DFT results

| crystal | method | remark | thermodynamic threshold (T = 0 K) [eV] |
|---|---|---|---|
| Cl⁺ fragment ion production via e⁻ + PtCl3 → PtCl2 + Cl⁺ + 2e⁻ in the gas phase | B2GP-PLYP-D3(BJ)//ωB97X-D3(BJ) | not checked against measurements | 14.80 |